First-principles data

Compound; Symmetry; Theory; Result
Ta3WMo intermetallic; No. 2; r2SCAN; cell volume per atom 17 Å^3/atom
thallium gallium protactinium chloride TlGa2PaCl8; No. 10; r2SCAN+rVV10 shifted to the HSE06 gap; "calculated E_onset − Eg 0.31 eV; optical absorption edge at 10 μm⁻¹ (direct transitions only) 2.60 eV; optical absorption coefficient for vertical transitions at a wavelength of 589 nm 0.00 per μm; ideal solar cell efficiency η (thickness L = 0.5 μm, direct absorption) 10.7 %"
TlAgS; Pnma; HSE06; "calculated lowest direct bandgap 1.07 eV; calculated band gap with SOC 0.98 eV; calculated direct band gap with SOC 0.98 eV"
strontium zirconium fluoride SrZrF6; No. 225; r2SCAN; "me* (DOS) 14 m_0; conduction-band effective DOS at room temperature 1.4e+21 cm⁻³; energy separation between the two lowest conduction bands 0.00 eV; effective hole mass 8.1 m_0; mdh* 25 m_0; valence band effective density of states Nv at room temperature 3.2e+21 cm⁻³"
V2Rh9Zn intermetallic; No. 123; r2SCAN; "Drude plasma frequency 4.88 eV; √⟨v_F²⟩ 4.11 ×10⁵ m/s; ρ·λ 9.38 ×10⁻¹⁶ Ω m²; plasma frequency along the direction where it is lowest 4.11 eV; maximum plasma frequency 5.22 eV; resistivity × MFP along the best axis 8.06 ×10⁻¹⁶ Ω m²"
Ce2Cl5F2; No. 65; r2SCAN+U; cell volume per atom 30 Å^3/atom
Mg2CoNiAs2; Ibam; r2SCAN; "nearest-neighbour Co–As distance 2.40 Å; nearest-neighbour Ni–As distance 2.45 Å; nearest-neighbour Mg–As distance 2.70 Å"
La8Sb3PTe4; No. 166; r2SCAN+rVV10; "occupied Sb 5p band centre relative to EF -2.40 eV; number of 3p electrons per phosphorus atom in filled states 3.8; occupied P 3p band centre relative to EF -2.69 eV; number of 5s electrons per tellurium atom in filled states 1.6; occupied Te 5s band centre relative to EF -11.98 eV; number of 5p electrons per tellurium atom in filled states 4.4"